First-principles data

According to PBEsol on HSE06 geometries, a W interstitial defect in corundum (aluminum oxide) (net charge +2, spin quantum number 1, approx. S₆ local symmetry) has a total net spin on aluminum atoms of 0.08 electrons, a total net spin on oxygen atoms of 0.56 electrons and a total net spin on tungsten atoms of 1.36 electrons.
According to hybrid DFT (HSE06), Hf on Al's site next to a vacancy of N in wurtzite AlN in P63mc (charge -1, spin 1/2, about C1 symmetry) has a total net spin on aluminum atoms of 0.43 electrons, a total net spin on hafnium atoms of 0.33 electrons and a total net spin on nitrogen atoms of 0.23 electrons.